DFT results

compound	symmetry	system	theory	remark	result
ordered Ta0.25Nb0.75N	Pmm2	-	PET-OMat-S (machine-learned potential)	-	G_VRH 216.9 GPa; modulus of elasticity (Hill average) 532.2 GPa; Poisson's ratio (Voigt–Reuss–Hill average) 0.227; longitudinal sound speed in the polycrystalline material 7.967 km s⁻¹; vt (polycrystal) 4.737 km s⁻¹; Debye temperature derived from elastic moduli 700.6 K
MgSnN2	P3m1	-	DFT (PBE)	-	G_VRH 56.98 GPa; modulus of elasticity (Hill average) 146.5 GPa; elastic stiffness constant C11 205.0 GPa; elastic stiffness constant C12 85.61 GPa; elastic stiffness constant C13 62.93 GPa; elastic stiffness constant C33 193.7 GPa
Hg2Sn2S3Te	Pmmm	-	PET-OMat-S (machine-learned potential)	-	G_VRH 19.37 GPa; modulus of elasticity (Hill average) 51.57 GPa
ScBi2InO6	R-3	-	MACE-MPA-0 (machine-learned potential)	-	G_VRH 50.93 GPa; modulus of elasticity (Hill average) 128.8 GPa; elastic stiffness constant C11 200.7 GPa; elastic stiffness constant C12 83.33 GPa; elastic stiffness constant C13 35.22 GPa; elastic stiffness constant C33 139.2 GPa
Al4P3As	Cm	-	MACE-MPA-0 (machine-learned potential)	-	G_VRH 42.62 GPa; modulus of elasticity (Hill average) 111.2 GPa; Poisson's ratio (Voigt–Reuss–Hill average) 0.304; empirically estimated Vickers hardness 6.436 GPa; longitudinal sound speed in the polycrystalline material 7.500 km s⁻¹; vt (polycrystal) 3.980 km s⁻¹
Nb1 Ni1 O4	P2/c	-	CHGNet 0.3.0 (machine-learned potential)	-	G_VRH 23.18 GPa; modulus of elasticity (Hill average) 63.34 GPa; Poisson's ratio (Voigt–Reuss–Hill average) 0.366; longitudinal sound speed in the polycrystalline material 4.544 km s⁻¹; vt (polycrystal) 2.087 km s⁻¹; Debye temperature derived from elastic moduli 312.8 K
C2 In1 Nb1	P63mc	-	MACE-MPA-0+D3(BJ) (machine-learned potential)	-	G_VRH 37.09 GPa; modulus of elasticity (Hill average) 100.5 GPa; elastic stiffness constant C11 183.8 GPa; elastic stiffness constant C12 91.53 GPa; elastic stiffness constant C13 79.33 GPa; elastic stiffness constant C33 168.1 GPa
palladium monosilicide (PdSi)	P213	-	PET-MAD-S 1.6 (machine-learned potential)	-	G_VRH 21.06 GPa; modulus of elasticity (Hill average) 60.31 GPa; elastic stiffness constant C11 171.1 GPa; elastic stiffness constant C12 136.1 GPa; elastic stiffness constant C44 23.85 GPa; Poisson's ratio (Voigt–Reuss–Hill average) 0.432
Co1 Ni1 Si2 Zr1	I-4m2	-	PET-OMat-S (machine-learned potential)	-	G_VRH 79.07 GPa; modulus of elasticity (Hill average) 204.9 GPa; elastic stiffness constant C11 244.8 GPa; elastic stiffness constant C12 105.8 GPa; elastic stiffness constant C13 137.8 GPa; elastic stiffness constant C33 258.1 GPa
orthorhombic indium(II) sulfide	-	-	DFT (PBEsol)	-	G_VRH 20.32 GPa; modulus of elasticity (Hill average) 50.58 GPa; Poisson's ratio (Voigt–Reuss–Hill average) 0.244; longitudinal sound speed in the polycrystalline material 3.372 km s⁻¹; vt (polycrystal) 1.961 km s⁻¹
Ge1 Ti1 Zr1	Cmcm	-	MACE-MPA-0 (machine-learned potential)	-	G_VRH 64.46 GPa; modulus of elasticity (Hill average) 163.4 GPa; highest phonon frequency at q = 0 for the cell used in the calculation 239.4 cm-1; Poisson's ratio (Voigt–Reuss–Hill average) 0.267; longitudinal sound speed in the polycrystalline material 5.634 km s⁻¹; vt (polycrystal) 3.175 km s⁻¹
InGaAlP3	P3m1	-	GFN1-xTB (tight binding)	-	G_VRH 32.91 GPa; modulus of elasticity (Hill average) 85.48 GPa; elastic stiffness constant C11 118.0 GPa; elastic stiffness constant C12 47.53 GPa; elastic stiffness constant C13 42.84 GPa; elastic stiffness constant C33 134.4 GPa
CdZn3STe3	Pmm2	-	Stillinger-Weber (force field)	-	G_VRH 25.70 GPa; modulus of elasticity (Hill average) 68.23 GPa; Poisson's ratio (Voigt–Reuss–Hill average) 0.328; longitudinal sound speed in the polycrystalline material 4.269 km s⁻¹; vt (polycrystal) 2.162 km s⁻¹; Debye temperature derived from elastic moduli 239.6 K
ordered In0.5Ga0.5S0.5Se0.5	R3m	-	MACE-MPA-0+D3(BJ) (machine-learned potential)	-	G_VRH 16.53 GPa; modulus of elasticity (Hill average) 40.98 GPa; elastic stiffness constant C11 83.34 GPa; elastic stiffness constant C12 27.15 GPa; elastic stiffness constant C13 5.24 GPa; elastic stiffness constant C33 30.81 GPa
ordered Sc0.5Ga0.5N	P4/mmm	keeping the ScAlN2 lattice	DFT (PBEsol)	-	G_VRH 164.1 GPa; modulus of elasticity (Hill average) 406.8 GPa; elastic stiffness constant C11 500.1 GPa; elastic stiffness constant C12 126.0 GPa; elastic stiffness constant C13 159.7 GPa; elastic stiffness constant C33 454.9 GPa
Zr2SSe3	C2	-	MACE-MPA-0 (machine-learned potential)	-	G_VRH 3.33 GPa; modulus of elasticity (Hill average) 7.96 GPa; Poisson's ratio (Voigt–Reuss–Hill average) 0.195; longitudinal sound speed in the polycrystalline material 1.572 km s⁻¹; vt (polycrystal) 0.968 km s⁻¹; Debye temperature derived from elastic moduli 97.07 K
Bi1 O2 Te1 Y1	I4mm	-	MACE-MPA-0 (machine-learned potential)	-	G_VRH 30.88 GPa; modulus of elasticity (Hill average) 81.75 GPa; elastic stiffness constant C11 146.5 GPa; elastic stiffness constant C12 53.07 GPa; elastic stiffness constant C13 47.44 GPa; elastic stiffness constant C33 113.0 GPa
C1 Ge5 Sn2	P3m1	-	PET-OMat-S (machine-learned potential)	-	G_VRH 25.52 GPa; modulus of elasticity (Hill average) 66.16 GPa; elastic stiffness constant C11 79.12 GPa; elastic stiffness constant C12 44.36 GPa; elastic stiffness constant C13 29.83 GPa; elastic stiffness constant C33 124.6 GPa
Ga2 In1 N3	Imm2	-	PET-OMat-S (machine-learned potential)	-	G_VRH 84.90 GPa; modulus of elasticity (Hill average) 213.6 GPa; Poisson's ratio (Voigt–Reuss–Hill average) 0.258; empirically estimated Vickers hardness 12.82 GPa; longitudinal sound speed in the polycrystalline material 6.441 km s⁻¹; vt (polycrystal) 3.679 km s⁻¹
ordered SnS1.75Se0.25	R3m	-	DFT (PBE)	-	G_VRH 23.98 GPa; modulus of elasticity (Hill average) 59.12 GPa; elastic stiffness constant C11 72.11 GPa; elastic stiffness constant C12 20.48 GPa; elastic stiffness constant C13 16.80 GPa
Cd2 Hg1 S2 Se1	P3m1	-	DFT (LDA)	-	G_VRH 14.06 GPa; modulus of elasticity (Hill average) 39.36 GPa; elastic stiffness constant C11 90.34 GPa; elastic stiffness constant C12 54.81 GPa; elastic stiffness constant C13 50.50 GPa; elastic stiffness constant C33 97.06 GPa
Al2 In1 P3	I-4m2	-	DFT (PBEsol)	-	G_VRH 40.43 GPa; modulus of elasticity (Hill average) 103.8 GPa; elastic stiffness constant C11 143.2 GPa; elastic stiffness constant C12 36.29 GPa; elastic stiffness constant C13 61.94 GPa
pyrite-type RuS2	Pa-3	-	PET-MAD-S 1.6 (machine-learned potential)	-	G_VRH 114.2 GPa; modulus of elasticity (Hill average) 278.6 GPa; elastic stiffness constant C11 374.5 GPa; elastic stiffness constant C12 61.07 GPa; elastic stiffness constant C44 92.21 GPa; Poisson's ratio (Voigt–Reuss–Hill average) 0.220
C6 Hf1 Si5	P3m1	-	GFN1-xTB (tight binding)	doubtful: the cell is unstable against strain in DFT	G_VRH 41.10 GPa; modulus of elasticity (Hill average) 114.4 GPa; elastic stiffness constant C11 342.6 GPa; elastic stiffness constant C12 110.1 GPa; elastic stiffness constant C13 80.86 GPa; elastic stiffness constant C33 357.8 GPa